Computed values

ordered W0.5Mo0.5Te2 (Pmma, #51), sheet, thickness 1 layer by rVV10 → ionization potential 4.92 eV
HgMg3STe3 (P3m1, #156), (11-20) facet, film 4.5 angstroms in thickness by PW91 → ionization potential 5.62 eV
ordered Cd0.2Zn0.8Se (I-4m2, #119), (100) facet, film 4.0 angstroms in thickness by PBEsol → ionization potential 5.65 eV
ordered InTe0.5Se0.5 (R3m, #160), sheet, thickness 1 layer by r²SCAN+D3(BJ) (remark: doubtful) → ionization potential 5.55 eV